Calculated properties

aqueous [Hf(C2H5O2)(OH)3(H2O)], distorted octahedral, singlet, ligand bound by 1 alcohol O and 1 alcohol OH, protonated at coordinated alcohol O; ligand, in any protonation state: ethylene glycol by ωB97M-V/SMD//B3LYP-D4 with no outer waters -> HOMO energy -9.891 eV, LUMO energy (may be a diffuse state) 0.705 eV, solvation energy ΔE_solv in implicit solvent -180.3 kJ mol⁻¹, electric dipole moment 14.64 D
loss of the CH3C(CH)C(CH2)CH3 ligand from adsorbed Ru(CH3C(CH)C(CH2)CH3)(CO)3, giving Ru(CO)3* + CH3C(CH)C(CH2)CH3*, on Ru(10-15) by r²SCAN+rVV10//rev-vdW-DF2 (remark: the same calculation in rev-vdW-DF2 missed its lab check) -> barrier height from the adsorbed reactant to the transition state 0.47 eV
hafnium(IV) oxide in P21/c, monoclinic, cleavage fracture on (-111) planes, isostructural with baddeleyite, a < b < c, beta = 100 deg, cleavage plane between adjacent O layers 0.67 Å apart in the bulk by r²SCAN -> rigid-body separation energy E_sep at a crack opening of 1.05 Å 2.315 J/m², rigid-body separation energy E_sep at a crack opening of 1.4 Å 2.752 J/m², rigid-body separation energy E_sep at a crack opening of 1.9 Å 3.098 J/m², rigid-body separation energy E_sep at a crack opening of 2.6 Å 3.309 J/m², rigid-body separation energy E_sep at a crack opening of 3.6 Å 3.407 J/m², ideal work of separation (rigid, fully separated) 3.444 J/m²
Ge(100)-(2×1), with one H on each dimer atom, ordered monolayer of the alkene C12H7F17 (Ge-H* + R-CH=CH2 → Ge-CH2CH2R*, R = 1H,1H,2H,2H-perfluorodecyl), 3.13 molecules per nm², 2 per cell by r²SCAN+rVV10 on rev-vdW-DF2 geometries (remark: this kind of calculation missed its lab check; such changes were mostly too negative) -> WF shift vs. uncoated substrate (flat-band vacuum-level step) 0.51 eV
wurtzite GaN in P63mc, Cu on Ga's site, charge -1, 1 unpaired electron, no free-carrier scattering, averaged over directions by PBEsol (partly with r²SCAN force constants) + T-matrix and Boltzmann transport (remark: the same calculation in r2SCAN missed its lab check on dopants that give free carriers; the defect's scattering is probably a little low; leaves out scattering by the defect's spin or reorientation; rough, as it's largely extrapolated to long waves; sensitive to a small gap between the defect's levels) -> lattice thermal conductivity κL (300 K, 1e21 defects/cm³) 14.7 W/(m·K)
α-cristobalite SiO2(101) with an F coverage of 4.9 nm⁻², etch step (*O)2SiF2 + H(g) → (*O)SiHF2 + *O• (H• breaking the Si-O back bond, from the Si side; once the site has reacted with 1 HF), lateral cell area of 1.63 nm² by RPBE//r²SCAN+rVV10 (remark: not checked against measurements) -> adsorption energy E_ads prior to reaction, with negative values for exothermic adsorption 0.07 eV, minimum ΔE_rxn over the sites sampled (separated reactants → product) 1.37 eV
amorphous InGaZnO4 of low density (5.24 g/cm³), Ga atom (bonded to 4 O; 3.77 Å from the defect) at an O vacancy (charge 0; the missing O was bonded to 2 In, 1 Ga and 1 Zn; nearest metals Ga at 1.6 Å, Zn at 1.7 Å, In at 2.5 Å, In at 3.2 Å and Ga at 3.8 Å) by r²SCAN (remark: not checked against measurements; a learned potential made the glass; with the core hole its sign may differ) -> ΔEB(Ga 1s, initial state) with respect to the pristine-film Ga average -0.05 eV, initial-state contribution to the Ga 1s binding energy shift, referenced to the same atom with no defect present -0.04 eV
C6H6 adsorbed on Mo(321), simulation cell of 1.67 nm² in the surface plane by r²SCAN+rVV10//rev-vdW-DF2 (remark: not checked against measurements) -> average chemisorption or physisorption energy per adsorbate at 0.6 per nm², negative if bound -2.84 eV, average chemisorption or physisorption energy per adsorbate at 1.2 per nm², negative if bound -2.82 eV, average chemisorption or physisorption energy per adsorbate at 1.8 per nm², negative if bound -2.81 eV, average chemisorption or physisorption energy per adsorbate at 2.4 per nm², negative if bound -2.63 eV
Ni_Al at the 35.4° Σ27 (1 -4 1)/(-11 -4 5) asymmetric GB in NiAl (CsCl structure), lowest-energy configuration found, 7.66 antisites/nm² by PBEsol + Landauer transport (remark: the same calculation in r2SCAN missed its lab check on pure metals' clean boundaries; may depend on the cell's size) -> resistance-area product 0.907 fΩ m², average reflection probability R for electrons incident from the (1 -4 1) grain 47.4 %, average reflection probability R for electrons incident from the (-11 -4 5) grain 48.7 %, Landauer–Büttiker conductance per unit area 0.5298 ×10¹⁵ S/m²
clean Si(100)-p(2×2) with buckled dimers, band of the symmetric C-H stretch of CH2 bonded to C and N (the higher in wavenumber of 2 such; one mode per cell) at the reacting site after the step Hf(NEtMe)4 → Hf(NEtMe)3* + NEtMe*, lateral cell size 1.2 nm² by rev-vdW-DF2 (remark: the product may have lower forms) -> average length of the stretching bonds 1.107 Å
unsupported 5-cation-layer (111) slab cleaved from ferroelectric o-ZrO2 (Pca21), unpassivated film, in-plane lattice biaxially strained by +3%, c is the polar axis by r²SCAN+rVV10 (remark: not checked against measurements) -> parent-crystal energy at the film's strain, referenced to the bulk monoclinic P21/c phase at zero strain 94.4 meV per cation, vacuum level difference between the polar faces (positive minus negative) -0.38 eV
Pd at the Cu/TaN coincidence phase boundary, (111) plane of Cu against the Ta-terminated (0001) plane of WC-type TaN, interfacial solute density of one atom per 0.66 nm², 4:3 surface cells in coincidence at 30°, TaN side strained by -0.6% and -0.6% by r²SCAN (remark: not checked against measurements; an idealized interface, with no sites tried inside the TaN) -> minimum segregation energy over all sites, relative to a substitutional site in bulk Cu (negative if bound) -0.18 eV
surface-bound AlH(CH3)Cl on aluminum-terminated θ-CuAl2(001) by detailed balance with unit sticking on r²SCAN+rVV10//rev-vdW-DF2 (remark: the same calculation in rev-vdW-DF2 missed its lab check on binding energies) -> base-10 logarithm of the desorption rate constant in s⁻¹ at 200 °C -2.5, base-10 logarithm of the desorption rate constant in s⁻¹ at 300 °C 1.0, base-10 logarithm of the desorption rate constant in s⁻¹ at 400 °C 3.3
two-atom system of uncharged Kr and Mo in free space, lowest state found, E(AB) − E(A) − E(B) by scalar-relativistic PBE0 (remark: not checked against measurements) -> interatomic potential at 0.3 Å 9425.1 eV, interatomic potential at 0.35 Å 6285.8 eV, interatomic potential at 0.4 Å 4407.7 eV, interatomic potential at 0.45 Å 3209.3 eV, interatomic potential at 0.5 Å 2295.2 eV, interatomic potential at 0.6 Å 1242.4 eV
pristine Ru(0001) vs. AlN(0001) (top Al layer capped with 75% NH2 and 25% NH3), initial uptake of bis(ethylcyclopentadienyl)ruthenium after the inhibitor 3-hexyne (100 Pa; a full layer wherever it stays), precursor pressure of 10 Pa by transition-state theory on optB88-vdW//r²SCAN+rVV10 (no better than guessing on published processes) (remark: r2SCAN+rVV10 missed its lab check on sticking probabilities; first steps on ideal surfaces, not a film's selectivity; this approach missed its lab check on selectivity; uptake on AlN may be too low; uptake on Ru(0001) is rough) -> log10 of the ratio of the uptake rate on Ru(0001) to that on AlN at 150 °C 15.2, log10 of the ratio of the uptake rate on Ru(0001) to that on AlN at 250 °C 12.1, log10 of the ratio of the uptake rate on Ru(0001) to that on AlN at 350 °C 10.0
an O vacancy near the interface of amorphous HfO2 on amorphous In3GaZn2O8, 0.4 Å into the amorphous HfO2 from interface 1, at a site bonded to 2 Hf + 1 In + 1 Zn by TASK (remark: one site in one model; a metastable level in HSE06; the same calculation in HSE06 missed its lab check) -> E(+1/0) − EV, with EV of amorphous In3GaZn2O8 1.04 eV
bare RuAl(110), S atom (bonded to H and C, and to 2 Ru of the surface) of intact adsorbed EtSH, coverage 1.00 per nm² by PBEsol ΔSCF on r²SCAN+rVV10 geometries (remark: not checked against measurements; at best metastable, as a reacted form is lower) -> core-level S 2p3/2 binding-energy shift (relative to S bonded to H and C in gaseous EtSH, after adding the adsorbate-free surface's work function) -0.32 eV
sphalerite-type GaN with Ca and Si occupying 25% and 25% of the cation sublattice, respectively, σ = 0, single SQS configuration, Ga24Ca12Si12N48 by HSE06 on r²SCAN+rVV10 geometries (remark: not checked against measurements) -> relative energy (wurtzite phase = 0) 85.7 meV per formula unit
gaseous SnS2⁺, doublet, cation of: tin disulfide by ωB97X-D3(BJ) -> min. Sn-S distance (centre to ligand) 2.125 Å, longest centre–ligand distance r_max(Sn–S) 2.269 Å, ∠S–Sn–S 180 degrees
gaseous MgNb2(C2H6O)2(OEt)12 (C2H6O has SMILES CCO), from the crystal with space group P-1, 1 formula unit per primitive cell, an ordered model of a disordered crystal by rev-vdW-DF2 -> dipole moment μ 0.13 D, average Nb-O bond distance 1.993 Å, average Mg-O bond distance 2.087 Å, mean bridged Mg-Nb distance 3.294 Å
CH2C(O)CHCHCHC(a) → CH2C(O)CCHCHC(a) + H(a) on the Rh(211) facet by RPBE//rev-vdW-DF2 -> barrier height from the adsorbed reactant to the transition state 0.91 eV
the gas-phase dissociative ionization e⁻ + AsOI2 → AsOI⁺ + I + 2 e⁻ by B2GP-PLYP-D3(BJ)//ωB97X-D3(BJ) (remark: not checked against measurements) -> reaction threshold energy from thermochemistry at 0 K 9.77 eV
the gas-phase dissociative electron attachment e⁻ + Bi(NMe2)2 → Bi(NMe2)⁻ + NMe2 by ωB97M-V//ωB97X-D3(BJ) (remark: not checked against measurements) -> reaction threshold energy from thermochemistry at 0 K 0.32 eV
an adlayer of NH2 on Si-terminated tetragonal WSi2(112), 1.24 nm² cell by RPBE//rev-vdW-DF2 (remark: not checked against measurements; the surface itself rearranges) -> E_f per adsorbate at 4.8 nm⁻² (average, referenced to NH3(g) and H2(g)) -0.57 eV, E_f per adsorbate at 6.4 nm⁻² (average, referenced to NH3(g) and H2(g)) -0.50 eV, E_f per adsorbate at 7.2 nm⁻² (average, referenced to NH3(g) and H2(g)) -0.43 eV, E_f per adsorbate at 9.6 nm⁻² (average, referenced to NH3(g) and H2(g)) -0.27 eV, E_f per adsorbate at 11.3 nm⁻² (average, referenced to NH3(g) and H2(g)) -0.16 eV, E_f per adsorbate at 12.9 nm⁻² (average, referenced to NH3(g) and H2(g)) -0.02 eV